First-principles data

crystal & symmetry & system & theory & remark & result \\
\hline
K$_2$NiC$_{25}$N(PF$_6$)F$_4$ & P1 & - & r²SCAN+rVV10 & the magnetic order is undecided & net magnetic moment 0.1 μB per atom \\
Mn$_3$FeTe$_6$ & P-31c & (2-1-12) surface plane & r²SCAN & - & work function 5.0 eV \\